DFT results

HSE06 gives the point defect Cr$_{\mathrm{i}}$ in rutile GeO$_{2}$ (remark: this charge state isn't settled) a minimum Cr–O interatomic distance in charge state +3 of 1.85 angstrom and a minimum Cr–O interatomic distance in charge state +2 of 1.85 angstrom.